Calculated properties

formula	symmetry	method	bulk modulus [GPa]
ZnMn2F6	P42/mnm	r²SCAN+U	102
MnFeSi	P3m1	r2SCAN	179
Tb2RhAl4Si2	I4/mmm	r2SCAN	102
Ba2Zr7O16	R-3	r²SCAN+rVV10	191
Li4Ag4Au	I4/mmm	r2SCAN	60
ordered Sr0.8Ca0.2O	I4/m	r²SCAN+rVV10	100
InAl3Te4	P63mc	r²SCAN+rVV10	25
Y5BeS4	I4/m	r2SCAN	85
ordered LiTa0.75Nb0.25O3	R3	r²SCAN+rVV10	135
CoRu3Sn	Cm	r2SCAN	204
Sr3Pd2Bi3	Cmcm	r2SCAN	50
BaAgTl3	I4mm	r2SCAN	38
YMg4Pd	Pmma	r²SCAN+rVV10	54
GaGeS	P-3m1	r²SCAN+rVV10	42
dicadmium stannate (Cd2SnO4)	R-3	r2SCAN	107
Cu2ZnIn2S5	Cm	r2SCAN	74